formula	symmetry	theory	electric field gradient (EFG) V$_{zz}$ at cobalt nuclei [×10²¹ V/m²]	EFG asymmetry parameter η at the Co site	abs(C$_{Q}$) for Co [MHz]	maximum cobalt nuclear quadrupole resonance (NQR) frequency [MHz]	electric field gradient (EFG) V$_{zz}$ at niobium nuclei [×10²¹ V/m²]	EFG asymmetry parameter η at the Nb site
CoNb$_{2}$Se$_{6}$	C2/m	r²SCAN+rVV10	-5.66	0.28	57.5	12.2	2.53	0.22